Computed values

PBEsol+D3(BJ) gives ordered SrSnAs0.5P0.5 (space group No. 6) a N(E) within ~0.4 eV of EF of 0.419 states/eV per atom.

PBEsol predicts that Au3CuAg4Sb4 (space group No. 121) has a N(E) within ~0.4 eV of EF of 0.306 states/eV per atom, a VRH shear modulus G of 16.32 GPa, a VRH Young's modulus of 46.27 GPa, a frequency of the highest optical mode at Γ in the computed cell of 159.6 cm⁻¹, an excess enthalpy over a mechanical mixture of P4/nmm AgCuSb and P4/nmm AgAuSb of 5.028 meV atom⁻¹ and a Hill-averaged Poisson ratio of 0.418.